{"formula": "tetragonal Ru2Al3", "sg": "I4/mmm", "case": "vacancy-mediated indium diffusion, Ru-site species + V_Ru pair, chemical-potential range cut off by elemental precipitation or spontaneous vacancies, stability against other compounds not imposed", "xc": "optB86b-vdW on r2SCAN geometries", "remark": "the same calculation in r2SCAN missed its lab check; an upper bound; diffusion in real samples may be far faster", "Ru-rich activation energy for diffusion via equilibrium vacancies [eV]": 5.26, "Al-rich activation energy for diffusion via equilibrium vacancies [eV]": 3.59}
{"formula": "tetragonal Ti2CN", "sg": "I4_1/amd", "case": "vacancy-mediated antimony diffusion, ordered alloy, substitutional on the Ti site, paired with a Ti vacancy", "xc": "DFT (r2SCAN)", "remark": "this method missed its lab check; diffusion in real samples may be far faster", "activation energy of diffusion with equilibrium vacancies, referenced to bulk Ti [eV]": 9.64}